First-principles data

Formula & Symmetry & Functional & Remark & Mean first-shell distance at the Se site [Å] \\
\hline
Cs2PbZn2Se4 & C2/m & GGA-PBEsol & - & 2.508 \\
scandium(III) selenide & No. 62 & HSE06 hybrid DFT & doubtful: the result may have an error that comes from the set-up or the analysis & 2.822 \\
Hf3SrBaSe8 & Cm & HSE06 hybrid DFT & - & 2.709 \\
HfSe2 & P21/c & r2SCAN meta-GGA & - & 2.735 \\
Hg$_{3}$GeSe$_{4}$ & No. 5 & rVV10 & - & 2.432 \\
antimony pentaselenide & No. 15 & r2SCAN meta-GGA & - & 2.720 \\
ordered PbGe$_{0.5}$Si$_{0.5}$Se$_{4}$ & No. 12 & r2SCAN meta-GGA & - & 2.735 \\
Nb$_{3}$VSe$_{10}$ & No. 6 & rVV10 & - & 2.527 \\